Simulation summary

* bare Co(0001), surface Co atom (bonded to 9 Co, and to N and 2 Si of the adsorbate; level with the adsorbate-free surface's top heavy atom) beside intact adsorbed trisilylamine, coverage 1.19 per nm²: PBEsol ΔSCF on r²SCAN+rVV10 geometries (remark: its lab check passed, but had no case like this; at best metastable, as a reacted form is lower; about the mean of a spin-split line) binding energy offset of the cobalt 2p3/2 photoemission peak from the substrate's own peak -0.09 eV